Li4Ag2Te3 (P-3m1, no. 164)
functional: Meep, on r2SCAN+D4 with the gap of HSE06
wire-grid extinction ratio (ER) at λ = 248 nm: 43.5 dB
wire-grid polarizer transmittance at 248 nm: 34 %

CoPd2Ag (P-6m2, no. 187), double counting: fixed, bands: r2scan, kelvin: 600
functional: r2SCAN+DMFT at 600 K with a fixed double counting
relative resistivity variation (assumed scattering rate 1/τ → 0.1/τ): 23 %
paramagnetic PF (DMFT, 600 K): 8.3 μW/(cm K²)
paramagnetic-state electron thermal conductivity at 600 K from dynamical mean-field theory: 25.2 W/(m·K)

Hg2W3MoSe6S2 (P-3m1, no. 164), temperature: 600, bands: hse06, doping: 19
functional: r2SCAN's bands fitted to HSE06's (with spin-orbit coupling)
signed HSE06+SOC energy gap of the underlying bands (negative = overlap): 0.67 eV

SmAl2C2 (P-3m1)
functional: r2SCAN, for the best-conducting or the mean polarisation
remark: above a zero of ε1 at 1.91 eV that is too damped to count
lowest plasmon energy (best-conducting or mean polarization): 17.64 eV

NbVO4 (I4_1md, no. 109)
functional: r²SCAN
E_f: -2.83 eV atom⁻¹

Tl2MgNiAl10F36 (P3m1, no. 156)
functional: r²SCAN
mass per unit volume: 3.43 g/cc
energy above the convex hull of competing phases: 11 meV/atom
crystal binding energy relative to isolated atoms: 5.18 eV atom⁻¹

BaSr3Zn4Sn19 (R3, no. 146)
functional: r2SCAN+rVV10
mass per unit volume: 5.88 g/cc
energy above the convex hull of competing phases: 57 meV/atom
crystal binding energy relative to isolated atoms: 3.24 eV atom⁻¹

Ti4C3 (Cmmm, no. 65), spin-orbit: if heavy
functional: linear response in r2SCAN
λ: 0.32

SrBe3Si (I4mm, no. 107)
functional: a learned potential, on a structure that the potential relaxed and DFT didn't
V_MLIP (MLIP-relaxed geometry, not DFT-relaxed): 15.43 A^3/atom
energy of formation ΔEf from a machine-learned interatomic potential at the geometry optimized with that potential rather than DFT: 0.043 eV atom⁻¹
ML-potential decomposition energy (negative if stable, structure relaxed by the potential and not by DFT): 261 meV/atom

Sb8Se9S3 (P-1, no. 2)
functional: HSE
calculated min. direct gap: 1.57 eV
calculated band gap with SOC: 1.42 eV

Ag2CuAsS4 (C2)
functional: HSE
net magnetization: 0.00 Bohr magnetons per atom

caesium lead fluoride (Amm2, no. 38)
functional: HSE06 with spin-orbit coupling
HSE06 linear spin-splitting constant α_CBM: 1.76 eV Å
HSE06-calculated overall uniaxial share of spin polarisation at the conduction band edge: 54 %
direct–fundamental bandgap difference ΔEg in HSE06 with SOC: 0.03 eV
overall uniaxial spin fraction at the valence band maximum in HSE06: 54 %
valley splitting at the valence band maximum (HSE06): 0.000 meV
HSE06 Rashba fraction of the CBM spin texture: 79 %

n = 3 Ruddlesden-Popper Ca4Ti3O10
functional: r²SCAN
remark: without LO-TO splitting
top zone-centre optical mode: 808 cm-1

ScAl3O6 (R3, no. 146)
functional: HSE
calculated min. direct gap: 7.21 eV

Li2BeGeS4 (I-42m, no. 121)
functional: r²SCAN
mass per unit volume: 2.56 g/cc
energy above the convex hull of competing phases: 43 meV/atom
crystal binding energy relative to isolated atoms: 3.88 eV atom⁻¹

GaSn2Ge2 (I-4, no. 82)
functional: r2SCAN+rVV10
shear modulus: 20 GPa
modulus of elasticity: 53 GPa

Mg2Ti3O8 (P63mc)
functional: r2SCANh
ion-clamped dielectric constant: 4.32
min ω_opt(Γ): -81 cm-1
highest zone-centre vibrational frequency including the LO shift: 788 cm-1

AcMgCdAl2 (P4_2/mmc, no. 131), spin-orbit: if heavy
functional: the Boltzmann equation for a metal (r2SCAN, scaled by Ziman's formula, with PBEsol's spin-orbit correction)
phonon-limited resistivity at 77 K from the Ziman formula (r2SCAN, including any spin-orbit correction): 2.77 micro-ohm cm

Nb6PtAl (Pm-3)
functional: r²SCAN
E_f: -0.36 eV atom⁻¹

NdCuSb2 (P4/nmm), (102) surface
functional: r²SCAN
surface formation energy: 0.75 J m⁻²

CoNi2CuSi4 (R-3m, no. 166)
functional: GGA-PBEsol
shear modulus: 64 GPa
modulus of elasticity: 173 GPa

ZrTeSe2 (P2_1/m, no. 11), temperature: 300
functional: r2SCAN+rVV10
remark: without scattering by electrons
LTC in the direction of easiest heat flow at 300 K from the phonon Boltzmann equation at the r2SCAN level: 7.28 W/(m·K)
lattice contribution to the thermal conductivity at 300 K (directional average, single isotope per element, r2SCAN + BTE): 4.36 W/(m·K)
lattice contribution to the thermal conductivity along a at 300 K (Boltzmann transport, r2SCAN functional): 4.54 W/(m·K)
lattice thermal conductivity along the b axis at 300 K (BTE, r2SCAN): 7.28 W/(m·K)
κL along c at 300 K (r2SCAN-BTE): 1.12 W/(m·K)

HP-bismuth sesquioxide
functional: DD-RSH-CAM with spin-orbit coupling
calculated E_gap: 2.97 eV
expt.: Bi2O3 (phase not stated): band gap = 2.8 eV (n-type)

BeBCN3 (P63/m)
functional: HSE
calculated E_gap: 3.38 eV